First-principles data

Calculations on one Xe atom in amorphous C96H54 (a-C:H, [H] = 36 at.%) (one cell's permeation bottleneck, inside a ring of 21 C, center 1.62 Å from the nearest original glass atom position, tightest contact 2.14 Å from Xe to H) with PBE0-D3(BJ) on r2SCAN+rVV10 geometries (remark: not checked against measurements; the glass is a bond-switching model) yield a barrier to permeation (highest point of the easiest path through the glass, relative to the free gas) of 4.03 eV and a barrier to diffusion (highest point of the easiest path through the glass, relative to the lowest site) of 2.98 eV.

Calculations on one Ne atom in organosilicate glass (SiCOH) with CH3/Si = 2/3 (Si27C18O45H54 model) (single-cell bottleneck, center-to-nearest-atom distance 1.88 Å in the pristine glass, closest approach 2.09 Å between Ne and H) with r2SCAN on r2SCAN+rVV10 geometries (remark: not checked against measurements; the glass is a bond-switching model) yield a barrier to permeation (highest point of the easiest path through the glass, relative to the free gas) of 0.28 eV and a barrier to diffusion (highest point of the easiest path through the glass, relative to the lowest site) of 0.34 eV.

With rev-vdW-DF2 on r2SCAN+rVV10 geometries, we obtain for one HF molecule in BPSG with an atomic ratio B:P:Si = 3:2:14 (modeled as Si28B6P4O75) (at the bottleneck of one simulation cell, within a ring of 8 Si, 2 B and 10 O, centered 2.28 Å from the nearest atom of the unperturbed glass, shortest contact H···O 1.49 Å) (remark: not checked against measurements; the glass is a bond-switching model; for the intact gas, which may also react with the glass) a barrier to permeation (highest point of the easiest path through the glass, relative to the free gas) of 0.35 eV and a barrier to diffusion (highest point of the easiest path through the glass, relative to the lowest site) of 0.92 eV.

Calculations on one He atom in densified amorphous SiO2 (at one cell's bottleneck, in a ring of 8 Si and 8 O atoms, centred 1.93 Å from the nearest atom of the undisturbed glass, closest contact He to O 2.23 Å) with r2SCAN on r2SCAN+rVV10 geometries (remark: not checked against measurements; the glass is a bond-switching model) yield a barrier to permeation (highest point of the easiest path through the glass, relative to the free gas) of 0.52 eV and a barrier to diffusion (highest point of the easiest path through the glass, relative to the lowest site) of 0.50 eV.

Calculations on one triplet O2 molecule in hydrogenated amorphous silicon carbide (SiC:H) with 42% H (modelled as Si40C44H60) (at one cell's bottleneck, centred 1.3 Å from the nearest atom of the undisturbed glass, closest contact O to H 2.06 Å) with PBE0-D3(BJ) on r2SCAN+rVV10 geometries (remark: not checked against measurements; the glass is a bond-switching model; the search can miss sites where the gas takes an electron or reacts) yield a barrier to permeation (highest point of the easiest path through the glass, relative to the free gas) of 0.81 eV and a barrier to diffusion (highest point of the easiest path through the glass, relative to the lowest site) of 0.96 eV.

Calculations on one He atom in Zr2Al2O7 in the amorphous state (at the bottleneck of one simulation cell, within a ring of 1 Al, 3 Zr and 4 O, centered 1.63 Å from the nearest atom of the unperturbed glass, shortest contact He···O 1.90 Å) with rev-vdW-DF2 on r2SCAN+rVV10 geometries (remark: not checked against measurements; a learned potential made the glass) yield a barrier to permeation (highest point of the easiest path through the glass, relative to the free gas) of 2.00 eV and a barrier to diffusion (highest point of the easiest path through the glass, relative to the lowest site) of 1.42 eV.

With rev-vdW-DF2 on r2SCAN+rVV10 geometries, we obtain for one HF molecule in a-SiOCN (11 at.% H, Si40O40N18C10H14 supercell) (single-cell bottleneck, center-to-nearest-atom distance 2.74 Å in the pristine glass, closest approach 2.33 Å between H and O) (remark: not checked against measurements; the glass is a bond-switching model; for the intact gas, which may also react with the glass) a barrier to permeation (highest point of the easiest path through the glass, relative to the free gas) of -0.25 eV and a barrier to diffusion (highest point of the easiest path through the glass, relative to the lowest site) of 0.34 eV.

Calculations on one Ar atom in GeS2 in the amorphous state (single-cell bottleneck, center-to-nearest-atom distance 2.34 Å in the pristine glass, closest approach 3.11 Å between Ar and S) with r2SCAN+rVV10 (remark: not checked against measurements; a learned potential made the glass; what the saddle joins is unconfirmed; the barrier is only a lower bound for its path) yield a barrier to permeation (highest point of the easiest path through the glass, relative to the free gas) of 0.62 eV, a barrier to diffusion (highest point of the easiest path through the glass, relative to the lowest site) of 0.81 eV and a zero-point correction to the barrier to permeation of 0.01 eV.